Simulation summary

| compound | space group | method | result |
|---|---|---|---|
| CdHfO3 (cadmium hafnate) | Cmcm | PBE | calculated least direct gap 2.44 eV |
| CN4Th2 | Cmce | PBEsol | volume 14 Å³/atom |